Calculated properties

With r²SCAN+U, we obtain for a random substitutional alloy of Ni₁.₅Mn₁.₅V₂O₈ (Cmce) a mixing energy of 4.4 meV/atom, an interaction parameter of 0.076 eV per shared site, a density of 4.54 g/cm³ and a volume above Vegard's law of -0.2 %.